Simulation summary

Crystal; Symmetry; Method; Optical reflectivity R at 450 nm [%]; Optical reflectivity R at 550 nm [%]; Optical reflectivity R at 633 nm [%]; Optical reflectivity R at 650 nm [%]
Ni3CoS4; P-43m; r²SCAN; 37; 44; 51; 53